MnMgSiO4 olivine was studied in r2SCAN+U, where its net moment equals 0.00 μB per atom.
Within r2SCAN, the zirconium iron germanide Zr3Fe4Ge2 (P-62m, hexagonal) is found to have a net moment of 0.00 μB per atom.
the scandium tin boride Sc6Sn2B (Fm-3m, cubic) was studied in r2SCAN, where its net moment equals 0.25 μB per atom.
Within r2SCAN+U, Cr3Mn3Te2O16 (P1, triclinic) is found to have a net moment of 0.79 μB per atom.
the calcium bismuth oxide Ca6Bi3O (Cmc21, orthorhombic) was studied in r2SCAN+rVV10, where its net moment equals 0.06 μB per atom.
Within r2SCAN, the lanthanum iron hafnium nitride LaFeHf2N4 (Cmcm, orthorhombic) is found to have a net moment of 0.00 μB per atom.
the Y-Rh-Pd compound Y6RhPd2 (P21/c, monoclinic) was studied in r2SCAN, where its net moment equals 0.00 μB per atom.
LaNi4Pd (Cmmm) was studied in r2SCAN, where its net moment equals 0.28 μB per atom.
Within r2SCAN+U, the tin molybdenum fluoride SnMoF6 (C2/m, monoclinic) is found to have a net moment of 0.25 μB per atom.
the lithium plutonium oxide Li3PuO4 (I4/mmm, tetragonal) was studied in r2SCAN+U, where its net moment equals 0.00 μB per atom.
Within r2SCAN+U, the lanthanum aluminum chromium oxide La2AlCrO6 (C2/m, monoclinic) is found to have a net moment of 0.00 μB per atom.
Within r2SCAN+U, the calcium titanium oxide CaTi4O8 (P-1, triclinic) is found to have a net moment of 0.00 μB per atom.